{"compound": "N dangling bond (backed by two Si) near the interface of Si3N4 on GaN(1-100)", "system": "3.4 Å into the amorphous Si3N4 from interface 2, total charge 0, reaction: N• + H2 → N-H + H", "method": "r²SCAN", "remark": "one path at one site in one model; the released atom ends up bonded, not free; more than one step, with one saddle converged; not checked against measurements", "energy of the transition state relative to the neutral dangling bond alone and H2 in the gas [eV]": 0.55}
{"compound": "gaseous CoCp(C4H6)⁻", "system": "doublet, rearranged, anion of: (butadiene)(cyclopentadienyl)cobalt", "method": "ωB97M-V//ωB97X-D3(BJ)", "remark": "a ground state's spin is unsure", "electronic energy of the quartet relative to the doublet [eV]": 0.14}
{"compound": "amorphous In-Ga-Zn-O (In:Ga:Zn = 1:2:1)", "system": "O atom (of a hydroxyl; neighbours Ga at 2.03 Å (which has 5 O), Zn at 2.04 Å (4 O), In at 2.16 Å (6 O); H at 0.994 Å; 0.99 Å from the defect) at interstitial H (charge +1; as a hydroxyl; nearest metals Zn at 2.4 Å, Ga at 2.5 Å, In at 2.7 Å, Zn at 2.8 Å and Zn at 2.9 Å)", "method": "r2SCAN with a full core hole", "remark": "such values missed their lab check; a learned potential made the glass", "shift of the onset of the O K-edge absorption (relative to the same atom without the defect) [eV]": 1.77, "shift of the centroid of the O K-edge absorption (relative to the same atom without the defect) [eV]": 0.78}
{"compound": "Zn2SiO4 in non-crystalline form", "system": "reaction Si-O + NH3 → Si-NH2 + H-O of one molecule with one Si-O bond, at one 1.65 Å bond picked for a low product, with the attacked Si bonded to 4 O, and the leaving O to 1 Si and 2 Zn at angles of 119° and 123° to the bond, before the molecule comes", "method": "r2SCAN+rVV10", "remark": "a learned potential made the glass", "Bader charge of the attacked Si [e]": 3.22, "Bader charge of the leaving O [e]": -1.48}
{"compound": "zinc-blende BP", "space_group": "F-43m, cubic", "system": "Nb replacing B", "method": "HSE06", "distance from the Nb atom to its nearest neighbour, P (charge +2) [Å]": 2.24, "displacement of the Nb atom from the lattice site (charge +2) [Å]": 0.87, "distance from the Nb atom to its nearest neighbour, P (charge +1) [Å]": 2.24, "displacement of the Nb atom from the lattice site (charge +1) [Å]": 0.98, "distance from the Nb atom to its nearest neighbour, P (charge 0) [Å]": 2.26, "displacement of the Nb atom from the lattice site (charge 0) [Å]": 0.19}
{"compound": "elementary step CH3OH* → CH2OH* + H* on CH2CHCH2-covered Ir(211) with 1.8 preadsorbed CH2CHCH2 per nm²", "system": "lateral cell area: 1.09 nm²", "method": "harmonic transition-state theory on rev-vdW-DF2", "remark": "this method missed its lab check on clean surfaces' barriers; any barrier to entering the layer is left out", "log10 of the reaction probability per collision from the gas (300 °C, if the layer doesn't block it)": -1.3}
{"compound": "the aqueous cleavage of the Hf-O bond of Hf(OH)3-OSi(OH)3 (a cluster model of a silicate of Hf) by HCl", "system": "3 further explicit waters, etchant at 1 mol/L, its parts already together, a path on which the metal first binds the new group", "method": "ωB97M-V/SMD//B3LYP-D4", "remark": "this method missed its lab check; includes the metal's uptake of water; the metal may hold too few waters; forms with a further bridge, which can be much lower, were left out", "electronic energy of the first transition state relative to the separated reactants (Hf-Cl forms) [kJ/mol]": -139.3, "electronic energy of the third transition state relative to the separated reactants (Hf-O breaks) [kJ/mol]": -108.5}
{"compound": "β-Ga2O3", "space_group": "C2/m", "system": "Ca on Ga's site next to Zn on Ga's site, charge -1, spin 1/2, on the Ga site with 4 O at a mean 1.84 Å and the Ga site with 6 O at a mean 2.00 Å, about C1 symmetry, nucleus: Ga with 4 O at 1.81 to 1.86 Å, 1.86 Å from the atom with the most spin", "method": "PBEsol on HSE06 geometries", "remark": "the isotropic part lacks core polarization", "isotropic ⁶⁹Ga hyperfine coupling a [MHz]": -63.0, "axial ⁶⁹Ga hyperfine coupling b (A∥ = a + 2b) [MHz]": -1.23}
{"compound": "a-Ga-Zn-O (cation ratio Ga:Zn = 1:1)", "system": "Ga atom (with a share of the trapped electrons; neighbours O at 1.82 and 1.89 Å; nearest metal Ga at 2.43 Å; 1.2 Å from the defect) at an O vacancy (charge 0; the missing O was bonded to 2 Ga and 1 Zn; nearest metals Ga at 1.2 Å, Ga at 1.7 Å, Zn at 2.7 Å, Ga at 3.1 Å and Zn at 3.3 Å)", "method": "r²SCAN", "remark": "not checked against measurements; a learned potential made the glass; with the core hole its sign may differ", "initial-state Ga 1s binding-energy shift (relative to its element's mean in the defect-free film) [eV]": 0.55, "initial-state Ga 1s binding-energy shift (relative to the same atom without the defect) [eV]": 0.13}
{"compound": "(0001)-oriented β-Si3N4 capped with F and NH at respective areal densities of 6.0 and 6.0 per nm²", "system": "etch step (*N)2SiF2 + HCl(g) → (*N)SiClF2 + *NH (HCl breaking the Si-N back bond; once the site has reacted with 1 HF; the site also has a dative bond to *NH2), 1.50 nm² slab model", "method": "HSE06-D3(BJ)//r2SCAN+rVV10 with a ωB97M-V cluster correction", "remark": "not checked against measurements; other bonds change too", "reaction energy (from the separated reactants to the product) [eV]": -0.92}
{"compound": "Ru", "space_group": "Fm-3m, cubic", "system": "uniaxial deformation normal to the (110) planes, Poisson effect suppressed", "method": "r²SCAN", "remark": "run without spin, though a magnetic state lies lower at the highest stress", "lowest phonon frequency (over a small supercell's wavevectors without the translations, negative if imaginary, at 3% tensile strain) [THz]": 2.14}
{"compound": "surface-hydroxylated bixbyite-structured In2O3(111) bearing 3.4 bridge-bonded OH per nm²", "system": "surface In atom (bonded to 5 O; 1.3 Å below the adsorbate-free surface's top heavy atom) beside the adsorbed product of the step O-H* + ZrCp(NMe2)3 → O-Zr(C5H5)(NMe2)2* + HNMe2, 0.56 nm⁻² coverage", "method": "PBEsol ΔSCF on r2SCAN+rVV10 geometries", "remark": "its lab check passed, but had no case like this; the product may have lower forms", "core-level In 3d5/2 binding-energy shift (relative to the substrate's own line) [eV]": 0.16}